Computed values

| formula | system | functional | remark | stable charge state at the VBM of 4H-SiC [e] | defect charge state with the Fermi level at the conduction band edge of 4H-SiC [e] |
|---|---|---|---|---|---|
| interstitial C atom close to the interface between SiO2 and 4H-SiC(1-100) | d = 1.1 Å into a-SiO2 (interface 1), coordination 1 C + 1 O for charge +2 and 1 O for charge -2 | HISS | one site in one model; shallow levels aren't counted; includes a wider rearrangement of the stack; its rebonding leaves an atom further out short of a bond | 1 | -1 |